| Formula | Space group | System | Theory | Substitution energy E_sub [eV] |
|---|---|---|---|---|
| Ag5 Au7 | C2/m | substitutional zinc impurity at the silver site (next to 5 Ag and 7 Au), 1/15 substitution | GGA-PBEsol | -0.2 |